[r2SCAN] AuIrSe4 [#10]: stiffness matrix element C46 = -9.7 GPa
[r²SCAN+rVV10] C18H21N [#2]: cell volume per atom = 8.2 Å3/atom
[r2SCAN] Ca4NF5 [#71]: CBM effective mass = 0.57 m_e
[r2SCAN] Sc2HfZrP4 [P2/m]: bulk modulus = 123 GPa
[r2SCAN] HfIrPt [Cmcm]: hafnium 5d occupation number per atom = 3.0, EF-referenced center of mass of the occupied Hf 5d partial DOS = -3.38 eV, iridium 5d occupation number per atom = 8.0, EF-referenced center of mass of the occupied Ir 5d partial DOS = -2.95 eV, platinum 5d occupation number per atom = 8.9, EF-referenced center of mass of the occupied Pt 5d partial DOS = -3.83 eV
[r²SCAN+U] K3NiOs2O9 [#164]: absolute value of the spin moment μS at the Ni site (SOC included) = 1.75 Bohr magnetons, absolute value of the spin moment μS at the Os site (SOC included) = 0.23 Bohr magnetons
[r2SCAN] IrZn2 [Pnma]: real permittivity ε′ at 633 nm = 6.6, ε″(633 nm) = 21
[r²SCAN+U] Na3Sr2MoO6 [#12]: mean Bader basin volume V_Bader of Na = 8.8 Å3, mean Bader basin volume V_Bader of Sr = 16.6 Å3, mean Bader basin volume V_Bader of Mo = 9.7 Å3, mean Bader basin volume V_Bader of O = 16.7 Å3
[r²SCAN+U] CaLaMnCrO6 [#7]: mean Bader basin volume V_Bader of Ca = 11.3 Å3, mean Bader basin volume V_Bader of La = 16.6 Å3, mean Bader basin volume V_Bader of Mn = 6.5 Å3, mean Bader basin volume V_Bader of Cr = 7.4 Å3, mean Bader basin volume V_Bader of O = 11.5 Å3
[r²SCAN+rVV10] K2BaHgCl6 [R3]: electron effective mass in the ab plane = 1.2 m_e, electron effective mass along [001] = 1.2 m_e
[r²SCAN+rVV10] AgBi2SnSe4 [#10]: Ag-site Vzz = -1.12 ×10²¹ V/m², electric field gradient asymmetry η at the silver nucleus = 0.66, Sn-site Vzz = -3.91 ×10²¹ V/m², electric field gradient asymmetry η at the tin nucleus = 0.43
[r²SCAN + SOC] Zr2Fe2Rh2GaAl [#115]: MCA constant = -0.64 MJ/m³, E_MCA = -0.24 meV per magnetic atom